Computed values

Calculations on S substituting for Se (site 4 of 4) in Cd3Zn5Se4Te4 in R3m (1 in 12) with PBEsol (remark: doubtful: it relaxed to a cell whose proportions differ from the given one's by over 8%) yield a substitution energy of -0.15 eV.

Calculations on the (10-10) face of discandium carbide in P-3m1, no. 164 (8.5 Å film) with r²SCAN yield a computed band gap of 0.00 eV.

Calculations on the (110) face of Mo4W5Nb in P4/mmm, no. 123 (6.7 Å film) with HISS yield a work function of 4.90 eV.

Calculations on AgZn2GaSe4 in Fmm2 with r²SCAN+D3(BJ) yield an electron effective mass of 0.11 electron masses.